Calculated properties

Q: What does r2SCAN+rVV10 give for the reaction O-H* + TiI4 → O-TiI3* + HI (first ligand exchange) on (101) face of α-cristobalite (SiO2) bearing 4.9 single silanols (≡Si–OH) per square nanometre (periodic cell with a 1.63 nm² cross section) (remark: not checked against measurements)?
A: The adsorption energy before reaction (negative if bound) is -0.72 eV, the reaction energy (from the separated reactants to the separated products) is -0.31 eV, the reaction energy (from the separated reactants to the separated products, at the best site found) is -0.40 eV, the reaction energy (from the separated reactants to the adsorbed products, before desorption) is -0.74 eV and the desorption energy of the gaseous product is 0.43 eV.

Q: What does r2SCAN+rVV10 give for acetylacetone (enol) adsorbed on bare ruthenium(0001) (lateral cell area: 1.01 nm²)?
A: The change in the cell's dipole moment on adsorption (positive if its positive end points outward) is 0.64 e Å, the change in work function on adsorption is -1.20 eV, the zero-point correction to the adsorption energy is -0.07 eV and the harmonic entropy of adsorption (250 °C, 1 bar) is -228 J/(mol K).

Task: estimate the DD-r2SCAN result for a Pt-for-Hf substitution in ordered Hf0.5Zr0.5O2 (Pc, no. 7) (spin magnetic moments of 1 and 0 μB in charge states -3 and -4, respectively) (remark: it has rearranged away from the named sites; one charge is never the lowest (negative U); such values missed their lab check).
Answer: vertical emission energy if radiative (electron capture at charge -3) 0.60 eV and vertical photoionization energy (electron release from charge -4) 3.76 eV

Q: What does RPBE//rev-vdW-DF2 give for the loss of one H atom from adsorbed CH3CHCHC to the N/Ti-terminated TiN(100) surface, leaving CH2CHCHC* and H* (remark: not checked against measurements)?
A: The reaction energy (each species adsorbed separately) is 0.74 eV.

Task: estimate the HSE06 on r2SCAN geometries result for S on C's site at the Si core of the basal 30° Shockley partial in silicon carbide (SiC) (P63mc, no. 186) (4H polytype, Burgers vector 1/3⟨1-100⟩, line along ⟨11-20⟩, glide plane (0001), core structure: glide set, with its core atoms paired along the line, one defect per 12.3 Å of line) (remark: the same calculation in r2SCAN missed its lab check in Si).
Answer: binding energy to the dislocation (positive if they attract, charge +2) 0.81 eV, binding energy to the dislocation (positive if they attract, charge +1) 1.00 eV and binding energy to the dislocation (positive if they attract, charge 0) 1.01 eV

Task: estimate the HSE06 on r2SCAN geometries result for a Zn atom (bonded to 3 O; to 4 O without the defect; 3.63 Å from the defect) at an O vacancy holding one H (charge -1; as H on metal; the missing O was bonded to 2 In and 1 Zn; nearest metals In at 1.9 Å, Zn at 2.1 Å, In at 2.2 Å, In at 3.2 Å and Zn at 3.6 Å) in indium zinc oxide (amorphous, 1 In per 1 Zn) (remark: such values missed their lab check; a learned potential made the glass; the structure isn't a minimum in HSE06; it may ionize in a larger cell; metals trap two of the electrons, and in HSE06 such forms are almost never as stable as charge +1).
Answer: quadrupole coupling C_Q of ⁶⁷Zn -24.3 MHz

Task: estimate the LAK on r2SCAN geometries result for an O atom (bonded to 1 In, 1 Ga and 2 Zn at 1.84 to 2.41 Å) in amorphous In-Ga-Zn-O (In:Ga:Zn = 1:1:4) (defect-free quenched configuration #3) (remark: such values missed their lab check; a learned potential made the glass).
Answer: quadrupole coupling C_Q of ¹⁷O 1.42 MHz

Q: What does HSE06 give for a Mn-for-Ga substitution in ZB gallium arsenide (most stable geometry for each charge state)?
A: The lowest principal value of the elastic dipole (positive if it expands the crystal) (charge 0) is -2.5 eV, the middle principal value of the elastic dipole (positive if it expands the crystal) (charge 0) is 4.1 eV and the highest principal value of the elastic dipole (positive if it expands the crystal) (charge 0) is 4.1 eV.

Task: estimate the LAK on r2SCAN geometries result for a Zn atom (neighbours O at 1.87, 1.90 and 1.92 Å; nearest metal Ga at 3.15 Å; 2.96 Å from the defect) at an O vacancy (charge +2; the missing O was bonded to 1 In and 2 Zn; nearest metals Zn at 2.2 Å, In at 2.4 Å, Zn at 3.0 Å, Ga at 3.1 Å and Ga at 3.2 Å) in amorphous InGaZnO4 of low density (5.24 g/cm³) (remark: such values missed their lab check; a learned potential made the glass).
Answer: quadrupole coupling C_Q of ⁶⁷Zn 54.0 MHz and field-gradient asymmetry η 0.14

Q: What does scalar-relativistic ωB97M-V give for an isolated pair of neutral Pd and Lu atoms (lowest electronic state found, spin-unrestricted) (remark: unlike r2SCAN's)?
A: The net number of unpaired spins (0.9 Å apart) is 1.

Q: What does RPBE//rev-vdW-DF2 give for the cyclo[CH(SiH3)CHCHCHCH](a) → Cp(a) + SiH3(a) step on a CoSi2(111) slab with Si termination (remark: not checked against measurements)?
A: The reaction energy (each species adsorbed separately) is -0.60 eV.

Q: What does PBEsol give for the band of the antisymmetric Ge-H stretch of GeH3 bonded to Si (one mode per cell) at the reacting site after the step GeH4(g) → GeH3* + H* (at the two atoms of one dimer (bare Si and bare Si)) on clean Si0.25Ge0.75(001)-2×1 (lateral cell size 2.5 nm²) (remark: not checked against measurements; the product may have lower forms; rough, from few k-points)?
A: The infrared intensity (per cell, summed over both in-plane directions) is 190 km/mol.

Q: What does CCSD(T)//ωB97X-D3(BJ) give for the gas-phase silylation WO2Cl2 + SiH4 → WO2(SiH3)Cl + HCl (remark: not checked against measurements; its basis overbinds saddles with such heavy atoms, so the barrier is probably too low)?
A: The activation enthalpy at 298 K (from separated reactants, singlet path) is 167.8 kJ/mol.

Q: What does ωB97M-V//ωB97X-D3(BJ) give for gaseous PbF2 (name: lead difluoride)?
A: The change in the cation's energy on relaxing from the neutral's geometry is -0.22 eV and the change in the anion's energy on relaxing from the neutral's geometry is -0.13 eV.

Task: estimate the PBE0-D3(BJ) result for the gas-phase reaction [Ag(OEt)]2 → 2 Ag(OEt) (remark: not checked against measurements).
Answer: dissociation enthalpy at 298 K 166.2 kJ/mol and reaction entropy at 298 K and 1 bar 187 J/(mol K)

Task: estimate the PBEsol on HSE06 geometries result for a pair made of a monovacancy and the O interstitial in germanium-I (at the measured lattice, charge -1, spin 1/2, about Cs symmetry, nucleus: Ge with 3 Ge at 2.46 to 2.55 Å, 3.19 Å from the atom with the most spin) (remark: probably depends on the cell's size; sensitive to the k-mesh; the isotropic part lacks core polarization).
Answer: isotropic ⁷³Ge hyperfine coupling a -176 MHz and axial ⁷³Ge hyperfine coupling b (A∥ = a + 2b) -3.71 MHz